Simulation summary

free-standing ZrO2 slab (parent phase: monoclinic P21/c, orientation: (010), cation layers: 6), adsorbate density 2 H2O/27 Å² on each face
functional: r2SCAN+rVV10
remark: the same calculation in HSE06 missed its lab check; sensitive to the arrangement of H; the k-mesh can miss a band edge
depth of the bulk valence band maximum below the average of the two surface vacuum levels: 6.07 eV